With PET-OMat-S (machine-learned potential), we obtain for Rb2Au2HfTe4 (rubidium gold hafnium telluride) (space group C2/m, monoclinic) (remark: without LO-TO splitting) a top optical phonon of 135 cm-1.
With SevenNet-0 (machine-learned potential), we obtain for CaMgAg2Al2 (space group P-3m1) (remark: doubtful: it relaxed to a cell whose proportions differ from the given one's by over 8%; without LO-TO splitting) a top optical phonon of 245 cm-1.